First-principles data

## BiSn3Cd3As2Sb3 (space group Cm)
r2SCAN+SOC results
remark: doubtful: it includes the strain energy of another functional's geometry
ΔE_mix vs. R3m CdSnAsSb and R3m CdSnBiSb: 0.744 meV/atom